DFT results

Compound; Case; Functional; Remark; Decadic logarithm of the unimolecular rate constant (s⁻¹) for reaction of the adsorbed complex at 300 °C; Decadic logarithm of the unimolecular rate constant (s⁻¹) for reaction of the adsorbed complex at 400 °C
hydroxylated α-cristobalite SiO2(101) (single silanols, 4.9 OH/nm²); reaction O-H* + SiMe2Cl2 → O-SiMe2Cl* + HCl (first ligand exchange), A_cell = 1.63 nm²; transition-state theory on HSE06-D3(BJ)//r²SCAN+rVV10; r2SCAN+rVV10 missed its lab check on barriers; 3.8; 5.1